First-principles data

crystal, case, method, remark, energy of the heaped or upright form less the flat-lying form [eV]
"Bi_2 on Ru(0001)-(2×2)-O (0.25 ML, hcp sites)", no reaction with the surface, RPBE, the same calculation in r2SCAN+rVV10 missed its lab check, 2.50